crystal	space group	theory	remark	result
MgZnO2	Cm	DFT (LDA)	-	shortest Zn–X distance (X any atom) 1.946 Å
trigonal CdMnSe2	#164	DFT-PBEsol	not the ground state	formation energy -0.3 eV per atom